[GAM] PInO3 (space group Pnma): orientationally averaged effective hole mass (harmonic average) = 1.939 mₑ
[DFT-r2SCAN] Co3CuAl2 (space group Cm) (remark: doubtful: it relaxed to a cell whose proportions differ from the given one's by over 8%): cell volume per atom = 12 Å³ per atom
[DFT-r2SCAN] Cr4MoN3 (space group P63/mmc) (remark: not the ground state; doubtful): density of states within about 0.4 eV of the Fermi energy = 0.589 states/eV per atom, spin polarisation of the electronic states near the Fermi level = 25.76 %, largest local spin magnetic moment μ_spin = 2.812 μB
[DFT-r2SCAN] Mn2GeSe4 (space group I-42m) (remark: doubtful: it relaxed to a cell whose proportions differ from the given one's by over 8%): orientationally averaged effective hole mass (harmonic average) = 1.892 mₑ, VRH shear modulus G = 13.40 GPa, VRH-averaged elastic modulus E = 35.18 GPa, largest local spin magnetic moment μ_spin = 4.350 μB, μ_orb of the most magnetic element = 0.007 μB
[HSEsol] Au8In2SnPbSb4 (space group Cmmm): density of states within about 0.4 eV of the Fermi energy = 0.371 states/eV per atom
[DFT-r2SCAN] HfTiP (space group P-62m), under uniaxial strain of -0.5% in the [11-20] direction: unit-cell edge length a = 6.768 angstrom, lattice constant c = 3.624 angstrom, density = 8.946 g/cm3, mean nearest-neighbor separation = 2.581 angstrom, min. Hf–1NN distance = 2.729 angstrom, first-shell Hf bond distance (max.) = 3.024 angstrom
[PET-OMat-S (machine-learned potential)] CaZr2Mo (space group P4/mmm): VRH shear modulus G = 20.03 GPa, VRH-averaged elastic modulus E = 53.68 GPa, elastic constant C11 = 127.1 GPa, elastic constant C12 = 32.64 GPa, elastic constant C13 = 36.68 GPa, elastic constant C33 = 62.40 GPa
[DFT-PBEsol] MoCo3B2 (space group P6/mmm): density of states within about 0.2 eV of the Fermi energy = 0.752 states/eV per atom, VRH shear modulus G = 174.8 GPa, VRH-averaged elastic modulus E = 441.2 GPa, elastic constant C11 = 510.1 GPa, elastic constant C12 = 160.9 GPa, elastic constant C13 = 239.2 GPa
[GLLB-SC] ullmannite-type IrBiSe: orientationally averaged effective hole mass (harmonic average) = 0.304 mₑ
[DFT-PBEsol] MgZn3O4 (space group Pm), +0.75% uniaxial strain along [001]: softest optical mode frequency at q = 0 (negative if unstable) = 89.35 cm^-1
[r2SCAN+D3(BJ)] Nb2ReS4Se2 (space group P3m1): density of states within about 0.2 eV of the Fermi energy = 0.770 states/eV per atom, largest local spin magnetic moment μ_spin = 0.624 μB
[DFT-r2SCAN] Ag4SeF2 (space group P2/m): min. NN distance for Ag = 2.319 angstrom